DFT results

In3Ga3S2Te4 [Cm], sheet, 2 layers | r2SCAN+D3(BJ) | E$_{vac}$ − E$_{CBM}$ 4.01 eV
K$_{2}$PbZrTe$_{4}$ [P2/m], titanium atom occupying a zirconium lattice site, 1 in 4 | MS-PBEl (remark: doubtful: it includes the strain energy of another functional's geometry) | substitution energy E$_{sub}$ 1.04 eV